Crystal & Symmetry & Case & Theory & Remark & Result \\
\hline
orthorhombic Pt$_{3}$CoLa$_{2}$Ge$_{4}$ & C222 & - & PBEsol+DMFT & - & largest screened d-shell local moment in the paramagnetic phase 0.779 μ_B; maximum equal-time d-shell moment 1.555 μ_B \\
tetragonal Mn$_{4}$NbP$_{2}$ & P4$_{2}$/mnm & - & PBEsol+DMFT & - & largest screened d-shell local moment in the paramagnetic phase 0.455 μ_B; maximum equal-time d-shell moment 1.994 μ_B; quasiparticle mass renormalization 1.542 \\
stannite-type ZnCu$_{2}$GeSe$_{4}$ & - & Cr$_\text{Ge}$ defect, 1 in 4 & PBEsol+DMFT & - & largest screened d-shell local moment in the paramagnetic phase 3.199 μ_B; maximum equal-time d-shell moment 3.484 μ_B \\
orthorhombic V$_{2}$WTaS$_{8}$ & Pmm2 & neutral Ta$_\text{V}$ defect (site 2 of 2), 24-atom cell & PBEsol+DMFT & - & largest screened d-shell local moment in the paramagnetic phase 0.851 μ_B; maximum equal-time d-shell moment 1.935 μ_B \\
monoclinic VHfS$_{2}$Te$_{2}$ & P2/m & - & PBEsol+DMFT & - & largest screened d-shell local moment in the paramagnetic phase 1.468 μ_B; maximum equal-time d-shell moment 2.172 μ_B \\
tetragonal Ni$_{2}$Sc$_{3}$Mg & P4/mmm & - & PBEsol+DMFT & - & largest screened d-shell local moment in the paramagnetic phase 0.068 μ_B; maximum equal-time d-shell moment 1.012 μ_B; quasiparticle mass renormalization 1.107 \\
wolframite-type MoNiO$_{4}$ & P2/c & Rh$_\text{Ni}$ defect, 1 in 4 & PBEsol+DMFT & not the ground state & largest screened d-shell local moment in the paramagnetic phase 1.809 μ_B; maximum equal-time d-shell moment 1.872 μ_B \\
Cu3AsS4 & P-43m & Fe substituting for As, 1 in 4 & PBEsol+DMFT & - & largest screened d-shell local moment in the paramagnetic phase 2.999 μ_B; maximum equal-time d-shell moment 3.163 μ_B \\
ε-Co$_{3}$N & - & Zn$_\text{Co}$ defect, 1 in 18 & PBEsol+DMFT & - & largest screened d-shell local moment in the paramagnetic phase 0.553 μ_B; maximum equal-time d-shell moment 1.557 μ_B \\
Tl2MnSnTe4 & I-42m & - & PBEsol+DMFT & not the ground state & largest screened d-shell local moment in the paramagnetic phase 4.800 μ_B; maximum equal-time d-shell moment 4.822 μ_B \\
tetragonal Al$_{2}$CuPt$_{2}$FeTi$_{2}$ & P$\bar{4}$m2 & Li$_\text{Cu}$ defect, 1 in 4 & PBEsol+DMFT & - & largest screened d-shell local moment in the paramagnetic phase 1.436 μ_B; maximum equal-time d-shell moment 2.050 μ_B \\
MnCo3Al2 & P4/mmm & - & PBEsol+DMFT & - & largest screened d-shell local moment in the paramagnetic phase 3.206 μ_B; maximum equal-time d-shell moment 3.439 μ_B \\
Hf6PdSb & Pm-3 & - & PBEsol+DMFT & - & largest screened d-shell local moment in the paramagnetic phase 0.000 μ_B; maximum equal-time d-shell moment 0.858 μ_B; quasiparticle mass renormalization 1.001 \\
cubic TiHfF$_{6}$ & Fm$\bar{3}$m & - & PBEsol+DMFT & - & largest screened d-shell local moment in the paramagnetic phase 1.969 μ_B; maximum equal-time d-shell moment 1.992 μ_B \\
trigonal InMnCsCl$_{6}$ & P312 & (11$\bar{2}$0) surface plane, 9.8 Å film & PBEsol+DMFT & - & largest screened d-shell local moment in the paramagnetic phase 4.875 μ_B; maximum equal-time d-shell moment 4.888 μ_B \\
monoclinic Zn$_{3}$Fe$_{3}$Sc$_{6}$BC$_{2}$ & C2/m & - & PBEsol+DMFT & - & largest screened d-shell local moment in the paramagnetic phase 0.299 μ_B; maximum equal-time d-shell moment 1.792 μ_B; quasiparticle mass renormalization 1.260 \\